Computed values

Calculations on polar orthorhombic (Pca21) ZrO2 with Ga on 6.25% of the cation sites and compensating vacancies on 1.56% of the O sites ((001) film at -1% biaxial strain, one quasi-random Zr30Ga2O63 cell, single domain, axis 1 the long one and 3 along the polarization as counted from fluorite) with r²SCAN (remark: not checked against measurements) yield a d33,f along the film normal of -1.91 pm/V.

With r²SCAN, we obtain for polar orthorhombic (Pca21) HfO2 with Y on 12.5% of the cation sites and compensating vacancies on 3.12% of the O sites ((111) film, 0% biaxial strain, Hf28Y4O62 SQS cell, single domain, axis 1 = long axis, axis 3 ∥ P (fluorite reference)) (remark: not checked against measurements) a d33,f along the film normal of -0.63 pm/V.